Calculated properties

Formula & Space group & Case & Method & Remark & Total reaction energy per atom removed [eV] \\
\hline
chlorine-terminated m-HfO$_2$($\bar{1}$11) with a Cl surface density of 9.2 nm⁻² & - & reaction Hf* + 4 Cl* + 4 Hacac(g) → Hf vacancy + Hf(acac)4(g) + 4 HCl(g) at a top Hf atom (originally bonded to 4 O and 3 Cl), periodic surface cell, 1.31 nm² in area & HSE06-D3(BJ)//r2SCAN+rVV10 & r2SCAN+rVV10 missed its lab check on which materials etch; includes the strain of a crowded layer; may include a rearrangement of the surface & 1.44 \\
bulk ZrF$_4$ crystal & C2/c & etch reaction ZrF4(s) + 3 CH3OH(g) → ZrF(OCH3)3(g) + 3 HF(g) & RPBE//r2SCAN+rVV10 & only r2SCAN+rVV10 has a lab check's verdict & 1.87 \\
NiCl$_2$ (10$\bar{1}$4) & - & reaction Ni* + 2 Cl* + 2 H2O(g) → Ni vacancy + Ni(OH)2(g) + 2 HCl(g) at a top Ni atom (originally bonded to 5 Cl), periodic surface cell, 1.44 nm² in area & HSE06-D3(BJ)//r2SCAN+rVV10 & r2SCAN+rVV10 missed its lab check on which materials etch & 5.07 \\
ZnF$_2$ (110) & - & reaction Zn* + 2 F* + 2 Hhfac(g) → Zn vacancy + Zn(hfac)2(g) + 2 HF(g) at a top Zn atom (originally bonded to 5 F), periodic surface cell, 1.65 nm² in area & r2SCAN+rVV10 & this method missed its lab check on which materials etch; a structure isn't fully relaxed & 2.70 \\
(101) facet of anatase TiO$_2$, fluorinated with 10.3 F per nm² & - & reaction Ti* + 4 F* + 2 Sn(acac)2(g) → Ti vacancy + TiF2(acac)2(g) + 2 SnF(acac)(g) at a top Ti atom (originally bonded to 4 O and 2 F), periodic surface cell, 1.16 nm² in area & r2SCAN+rVV10 & this method missed its lab check on which materials etch & 3.05 \\
bulk MgF2 & P42/mnm & etch reaction MgF2(s) + H2(g) → MgHF(g) + HF(g) & r2SCAN+rVV10 & - & 6.04 \\
amorphous ZrF4 & - & reaction Zr* + 4 F* + Hhfac(g) → Zr vacancy + ZrF3(hfac)(g) + HF(g) at a top Zr atom (originally bonded to 6 F), 1.39 nm² cell & RPBE//r2SCAN+rVV10 & r2SCAN+rVV10 missed its lab check on which materials etch; one site of one small amorphous model & 1.57 \\
fluorinated β-Ga2O3(010), with 11.6 F per nm² & - & reaction Ga* + 3 F* + 2 H2O(g) → Ga vacancy + GaF(OH)2(g) + 2 HF(g) at a top Ga atom (originally bonded to 3 F and 2 O), 1.37 nm² cell & r2SCAN+rVV10 & this method missed its lab check on which materials etch; the surface is metastable, as it has a lower form & 5.36 \\
fluorinated α-Al$_2$O$_3$ (0001) surface with an F coverage of 10.2 nm⁻² & - & reaction Al* + 3 F* + 3 SiH4(g) → Al vacancy + AlH3(g) + 3 SiH3F(g) at a top Al atom (originally bonded to 3 F and 3 O), restructured surface, 1.37 nm² supercell & HSE06-D3(BJ)//r2SCAN+rVV10 & r2SCAN+rVV10 missed its lab check on which materials etch; the starting site has a lower form; the surface has many rebuilt forms, and lower ones may exist & 6.35 \\
CuCl2(001) & - & reaction Cu* + 2 Cl* + NMe3(g) → Cu vacancy + CuCl2(NMe3)(g) at a top Cu atom (originally bonded to 4 Cl), 1.67 nm² cell & HSE06-D3(BJ)//r2SCAN+rVV10 & not checked against measurements; a lower magnetic state may exist; its electronic state is in doubt & 2.18 \\
bulk LaF$_3$ crystal & P-3c1 & etch reaction LaF3(s) + NMe3(g) → LaF3(NMe3)(g) & RPBE//r2SCAN+rVV10 & only r2SCAN+rVV10 has a lab check's verdict & 1.73 \\
InF$_3$ (01$\bar{1}$2) & - & reaction In* + 3 F* + Sn(acac)2(g) → In vacancy + InF2(acac)(g) + SnF(acac)(g) at a top In atom (originally bonded to 6 F), periodic surface cell, 1.17 nm² in area & ωB97M-V//r2SCAN+rVV10 & r2SCAN+rVV10 missed its lab check on which materials etch & 3.74 \\
α-AlF3(01-12) at its fivefold site & - & reaction Al* + 3 F* + 3 H(Me2amd)(g) → Al vacancy + Al(Me2amd)3(g) + 3 HF(g) (Me2amd = N,N'-dimethylacetamidinate) at a top Al atom (originally bonded to 5 F), 1.92 nm² cell & rev-vdW-DF2//r2SCAN+rVV10 & r2SCAN+rVV10 missed its lab check on which materials etch & 5.68 \\
fluorinated (10$\bar{1}$0) facet of wurtzite-phase ZnO carrying 11.9 F per square nanometre & - & reaction Zn* + 2 F* + 2 CH4(g) → Zn vacancy + Zn(CH3)2(g) + 2 HF(g) at a top Zn atom (originally bonded to 4 F and 1 O), periodic surface cell, 1.34 nm² in area & r2SCAN+rVV10 & this method missed its lab check on which materials etch; the surface is metastable, as it has a lower form & 4.56 \\
bulk PbF$_2$ crystal & Fm-3m & etch reaction PbF2(s) + Hacac(g) → PbF(acac)(g) + HF(g) & r2SCAN+rVV10 & - & 2.19 \\
bulk GaF$_3$ crystal & R-3c & etch reaction GaF3(s) + 3 CH4(g) → Ga(CH3)3(g) + 3 HF(g) & HSE06-D3(BJ)//r2SCAN+rVV10 & only r2SCAN+rVV10 has a lab check's verdict & 5.22 \\